Nb5Te2 (I4/mmm) by HSE06+D3(BJ) (remark: without LO-TO splitting) -> top zone-centre optical mode 251 cm⁻¹